1. Mg3Nb2O8 in Cmce, N on O's site, site 8f at 0 0.0 0.24: HSE06 hybrid DFT (+1/0) donor level above the valence band 1.30 eV, (+1/0) donor level below the conduction band 4.81 eV, (0/-1) acceptor level above the valence band 2.23 eV, (0/-1) acceptor level below the conduction band 3.88 eV
2. α-Al<sub>2</sub>O<sub>3</sub>, V<sub>O</sub>-H<sub>i</sub> associate: HSE06 hybrid DFT (-1/-3) transition level above the valence band 7.80 eV, (-1/-3) transition level below the conduction band 0.30 eV
3. Y<sub>3</sub>InO<sub>6</sub> in R-3, O<sub>i</sub> center: HSE06 hybrid DFT (+2/+1) double donor level above the valence band 0.31 eV, (+2/+1) double donor level below the conduction band 4.89 eV, (+1/0) donor level above the valence band 0.53 eV, (+1/0) donor level below the conduction band 4.67 eV, (0/-2) transition level above the valence band 2.52 eV, (0/-2) transition level below the conduction band 2.68 eV
4. Bi<sub>4</sub>Se<sub>3</sub>S<sub>3</sub> in Pmc2<sub>1</sub>, S<sub>i</sub> center: HSE06 hybrid DFT (remark: further charges may be stable) (+4/+2) transition level above the valence band 0.40 eV, (+4/+2) transition level below the conduction band 1.28 eV, (+2/0) transition level above the valence band 0.65 eV, (+2/0) transition level below the conduction band 1.03 eV, (0/-2) transition level above the valence band 1.47 eV, (0/-2) transition level below the conduction band 0.21 eV
5. high-temperature GeS<sub>2</sub>, Cl<sub>S</sub> center, Wyck. 4e, frac. coords [0.22, 0.04, 0.38]: r2SCAN+rVV10 with HSE06 band edges (+1/0) donor level above the valence band 1.98 eV, (+1/0) donor level below the conduction band 1.49 eV, (0/-1) acceptor level above the valence band 2.38 eV, (0/-1) acceptor level below the conduction band 1.09 eV
6. AgCu<sub>2</sub>PS<sub>4</sub> in I-42m, S<sub>i</sub> center: DD-RSH-CAM (+1/0) donor level above the valence band 0.79 eV, (+1/0) donor level below the conduction band 2.15 eV, (0/-2) transition level above the valence band 2.50 eV, (0/-2) transition level below the conduction band 0.44 eV
7. Cd<sub>3</sub>ZnSe<sub>4</sub> in P-43m, In<sub>Cd</sub> center: DD-RSH-CAM (+1/0) donor level above the valence band 2.20 eV, (+1/0) donor level below the conduction band 0.02 eV
8. BaGaF<sub>5</sub> in P2<sub>1</sub>2<sub>1</sub>2<sub>1</sub>, Si<sub>Ga</sub> center: HSE06 hybrid DFT (remark: further charges may be stable) (+1/0) donor level above the valence band 7.69 eV, (+1/0) donor level below the conduction band 0.85 eV
9. monoclinic ZrO<sub>2</sub> in P2<sub>1</sub>/c, V<sub>O</sub>-H<sub>i</sub> associate: HSE06 hybrid DFT (remark: the atom fills the vacancy) (+3/+1) transition level above the valence band 2.42 eV, (+3/+1) transition level below the conduction band 2.79 eV, (+1/0) donor level above the valence band 4.87 eV, (+1/0) donor level below the conduction band 0.34 eV, (0/-1) acceptor level above the valence band 5.03 eV, (0/-1) acceptor level below the conduction band 0.18 eV
10. WMoS<sub>4</sub> in P-6m2, V<sub>S</sub> center, 2g (0, 0, 0.38): r2SCAN+rVV10 with HSE06 band edges (0/-1) acceptor level above the valence band 0.95 eV, (0/-1) acceptor level below the conduction band 0.42 eV
11. stannite Cu<sub>2</sub>HgGeS<sub>4</sub> in I-42m, Li<sub>Hg</sub> center: r2SCAN with HSE06 band edges (0/-1) acceptor level above the valence band 0.04 eV, (0/-1) acceptor level below the conduction band 1.05 eV
12. Ga4As3P in P-43m, O on P's site: HSE06 hybrid DFT (+1/-1) transition level above the valence band 1.15 eV, (+1/-1) transition level below the conduction band 0.52 eV
13. YVO<sub>4</sub> in I4<sub>1</sub>/amd, v<sub>V</sub> center: r2SCAN with HSE06 band edges (remark: further charges may be stable) (+3/+2) triple donor level above the valence band 0.08 eV, (+3/+2) triple donor level below the conduction band 4.41 eV, (+2/+1) double donor level above the valence band 1.76 eV, (+2/+1) double donor level below the conduction band 2.73 eV, (+1/-1) transition level above the valence band 2.94 eV, (+1/-1) transition level below the conduction band 1.55 eV
14. Ba3Sb2S7 in C2/c, N on S's site, site 8f at 0.05 0.25 0.18: HSE06 hybrid DFT (+1/0) donor level above the valence band 0.89 eV, (+1/0) donor level below the conduction band 1.89 eV, (0/-1) acceptor level above the valence band 1.95 eV, (0/-1) acceptor level below the conduction band 0.83 eV
15. CdZn<sub>2</sub>Te<sub>3</sub> in Cc, H<sub>i</sub> center: HSE06 hybrid DFT (+1/-1) transition level above the valence band 1.15 eV, (+1/-1) transition level below the conduction band 0.86 eV
16. Si, Au<sub>Si</sub>-C<sub>Si</sub> associate: HSE06 hybrid DFT (remark: at or just beyond a band edge in HSE06) (-1/-2) double acceptor level above the valence band 1.17 eV, (-1/-2) double acceptor level below the conduction band -0.02 eV
17. Zn<sub>3</sub>GaAlSe<sub>6</sub> in R3, Mg<sub>Ga</sub> center: r2SCAN with HSE06 band edges (remark: further charges may be stable) (0/-1) acceptor level above the valence band 0.56 eV, (0/-1) acceptor level below the conduction band 2.02 eV
18. Cu2HgSiS4 in Pmn21, Si on Cu's site: r2SCAN with HSE06 band edges (remark: further charges may be stable) (+3/+1) transition level above the valence band 0.56 eV, (+3/+1) transition level below the conduction band 1.08 eV
19. kesterite Ag<sub>2</sub>ZnSnS<sub>4</sub>, V<sub>Sn</sub> center: HSE06 hybrid DFT (-1/-2) double acceptor level above the valence band 1.12 eV, (-1/-2) double acceptor level below the conduction band 0.51 eV
20. BeSiAsP in Cc, V<sub>As</sub> center: HSE06 hybrid DFT (+1/0) donor level above the valence band 0.86 eV, (+1/0) donor level below the conduction band 0.85 eV, (0/-1) acceptor level above the valence band 1.48 eV, (0/-1) acceptor level below the conduction band 0.23 eV
21. SrCa<sub>5</sub>S<sub>6</sub> in C2/m, S<sub>i</sub> center: r2SCAN with HSE06 band edges (+1/0) donor level above the valence band 0.47 eV, (+1/0) donor level below the conduction band 2.96 eV, (0/-2) transition level above the valence band 3.40 eV, (0/-2) transition level below the conduction band 0.02 eV
22. AlN, Zr<sub>Al</sub>-V<sub>N</sub> associate: HSE06 hybrid DFT (+3/+2) triple donor level above the valence band 0.54 eV, (+3/+2) triple donor level below the conduction band 5.06 eV, (+2/+1) double donor level above the valence band 2.69 eV, (+2/+1) double donor level below the conduction band 2.91 eV, (+1/0) donor level above the valence band 3.29 eV, (+1/0) donor level below the conduction band 2.31 eV
23. kesterite AgCuZnSnSe<sub>4</sub>, V<sub>Zn</sub> center: r2SCAN+rVV10 with HSE06 band edges (remark: further charges may be stable) (-1/-2) double acceptor level above the valence band 0.27 eV, (-1/-2) double acceptor level below the conduction band 0.52 eV
24. α-quartz SiO2 in P3221, C on O's site next to F on O's site: HSE06 hybrid DFT (remark: C_O–F_O(0) has rearranged away from the named sites; C_O–F_O(-1) has rearranged away from the named sites) (0/-1) acceptor level above the valence band 4.44 eV, (0/-1) acceptor level below the conduction band 3.34 eV